Simulation summary

At the PBEsol level, Co substituting for Ni (next to 3 Fe and 9 Ni) in FeNi4 (R-3m) (1 in 28) shows a substitution energy of 0.05 eV.

At the LDA level, O-site N in Sr₂CoO₂Br₂ (I4/mmm) (1 out of 10) (remark: doubtful: it includes the strain energy of another functional's geometry) shows a substitution energy of 2.84 eV.

According to r2SCAN, Zn substituting for Al in Al2CS (P-4m2) (1 in 16) (remark: doubtful) has a substitution energy of 2.60 eV.

At the r2SCAN level, Ga-site Cd in Co₅Ni₂Ga (Amm2) (1 out of 4) shows a substitution energy of 1.88 eV.

At the PET-OMat-S (machine-learned potential) level, Cu-site Mn in Hf₄Ir₃Cu (Pmm2) (1 out of 4) shows a substitution energy of 0.93 eV.

At the PET-MAD-S 1.6 (machine-learned potential) level, Te-site Sn in CuAlTe₂ (I4̄2d) (1 out of 16) shows a substitution energy of 2.28 eV.

According to PBEsol, Hf substituting for Ti in Ti2FePd9 (P4/mmm) (1 in 8) has a substitution energy of -0.77 eV.

At the PBEsol level, Sn substituting for Bi in LuBi2O4At (P4/mmm) (1 in 8) shows a substitution energy of 0.36 eV.

According to PBEsol, Bi substituting for Te (site 1 of 3) in HgZn3Te4 (Pmn21) (1 in 16) has a substitution energy of 1.64 eV.

At the SG4 level, Se-site Br in chalcopyrite CuInSe₂ (1 out of 16) (remark: doubtful: it includes the strain energy of another functional's geometry) shows a substitution energy of 0.85 eV.

At the r2SCAN+rVV10 level, S-site As (site 2 of 2) in ordered MoS₀.₅Se₀.₂₅Te₁.₂₅ (P3m1) (1 out of 6) shows a substitution energy of 1.35 eV.

At the SCAN+rVV10 level, Sb-site P in famatinite Cu₃SbS₄ (I4̄2m) (1 out of 4) (remark: doubtful: it includes the strain energy of another functional's geometry) shows a substitution energy of -0.31 eV.

At the HSE06 level, Ge-site As in LiNbO3-type ZnGeO₃ (1 out of 8) (remark: doubtful: it includes the strain energy of another functional's geometry) shows a substitution energy of 3.13 eV.

According to HSE06, Pd-site Ni in Ba₈Pd₃Cu (R3̄m) (1 out of 6) (remark: doubtful: it includes the strain energy of another functional's geometry) has a substitution energy of 1.67 eV.

At the r2SCAN level, Nb-site Hf (12-fold site) in Nb₅Se₄ (I4/m) (1 out of 15) shows a substitution energy of -0.14 eV.

According to HSE06, P substituting for S (next to 2 S) in NaTlS3 (Cm) (1 in 18) (remark: doubtful: it includes the strain energy of another functional's geometry) has a substitution energy of -0.01 eV.

According to PBEsol, Cl-site Br in a sheet of LiO₂Cl (1 out of 8) has a substitution energy of 0.17 eV.

According to r2SCAN+SOC, C substituting for B in ZrCo2BSi (I4mm) (1 in 5) (remark: doubtful: it includes the strain energy of another functional's geometry) has a substitution energy of 1.33 eV.

According to LDA, Rh-site Au in IrRh₂Pt (P4/mmm) (1 out of 16) (remark: doubtful: it includes the strain energy of another functional's geometry) has a substitution energy of 0.95 eV.

At the r2SCAN level, Mg-site Lu in ilmenite-type MgGeO₃ (1 out of 8) shows a substitution energy of 1.14 eV.

According to r2SCAN, Cl-site O (3-fold site) in Y₂NCl₃ (Pbcn) (1 out of 12) has a substitution energy of 0.96 eV.

At the PET-OMat-S (machine-learned potential) level, Cd-site Hg in Rb₂CaCdF₆ (Fm3̄m) (1 out of 4) shows a substitution energy of 2.47 eV.

According to BEEF-vdW, In-site Zn (6-fold site) in Ni₃AgIn₂ (P6̄m2) (1 out of 12) (remark: doubtful: it includes the strain energy of another functional's geometry) has a substitution energy of 0.39 eV.

At the r2SCAN+rVV10 level, Pd-site Ni in Pd₆Cu₂B (Fm3̄m) (1 out of 24) shows a substitution energy of 0.53 eV.

At the r2SCAN+SOC level, Y-site Sc (14-fold site) in MgY₄Zn₂Al (R3̄m) (1 out of 16) (remark: doubtful: it includes the strain energy of another functional's geometry) shows a substitution energy of 0.19 eV.

According to r2SCAN, Ti-site Ge in Heusler TiCu₂Al (1 out of 8) has a substitution energy of 1.86 eV.

At the r2SCAN+D3(BJ) level, In-site Mg (site 4 of 6) in In₆GaPAs₆ (Imm2) (1 out of 12) shows a substitution energy of 0.23 eV.

At the r2SCAN+D3(BJ) level, Cu-site Ta in roquesite (CuInS₂) (1 out of 8) (remark: doubtful: it includes the strain energy of another functional's geometry) shows a substitution energy of 2.87 eV.

According to AM05, Bi-site Zn in Bi₂CuO₄ (P4/ncc) (1 out of 8) (remark: not the ground state; doubtful: it includes the strain energy of another functional's geometry) has a substitution energy of 0.34 eV.

According to PBEsol, Mg-site Ca in MgNi₂O₄ (I4₁/amd) (1 out of 4) has a substitution energy of -0.27 eV.

At the r2SCAN level, Al-site In (site 3 of 4) in Ti₃Al₇ (P1̄) (1 out of 21) shows a substitution energy of 0.73 eV.

According to PBEsol, Cu-site Pd in CaCu₂O₃ (Pmmn) (1 out of 16) has a substitution energy of 0.51 eV.